Simulation summary

We ran r2SCAN+rVV10 on CoW7 in C2/m (remark: not the ground state) and found that its net magnetic moment μ is 0.28 Bohr magnetons per atom. When InSc2YN4 in P4mm is calculated with MACE-MPA-0 (machine-learned potential), the enthalpy of formation is -1.29 eV/atom. When V2Nb3TaN6 in P3m1 (ε_biax = +0.75% in the (0001) plane) is calculated with MACE-MPA-0 (machine-learned potential), the volume is 10.4 Å^3/atom. We ran DFT (PBEsol) on Mn2CuSSe2 in P3m1 and found that its enthalpy of formation is -0.30 eV/atom. When SnCdS2 in P4mm (at 0.5 GPa) is calculated with rev-vdW-DF2, the Fermi velocity averaged over the Fermi surface is 3.813 10⁵ m/s. When SnSiO4 in F-43m is calculated with DFT (PBEsol), the modulus of rigidity (Hill average) is 22.69 GPa, the E_Hill is 63.67 GPa, the elastic stiffness constant C11 is 124.3 GPa, the elastic stiffness constant C12 is 101.9 GPa, the elastic stiffness constant C44 is 36.28 GPa and the ν_VRH is 0.403. When SnSi2O6 in C222 (ε_biax = +3% in the (100) plane) is calculated with PW91, the electron effective mass is 0.66 m₀. When Cd4SSe3 in Cm is calculated with DFT (PBE), the volume is 28.9 Å^3/atom. We ran DFT (PBEsol) on Sn2NiAg5 in Pmmn and found that its maximum first-shell bond length around silver is 3.087 Å. When AlGaIn2O6 in Cm (ε_biax = -2% in the (001) plane) is calculated with HSE06@PBE, the calculated band gap is 3.37 eV. We ran DFT (PBE) on Y2O2Se in P-3m1 (-1% uniaxial strain along [0001]) and found that its static dielectric constant ε0 is 14.6. When Al2CuNi in P4/mmm is calculated with r2SCAN meta-GGA, the lowest zone-center optical phonon frequency (negative if imaginary) is 156.8 1/cm.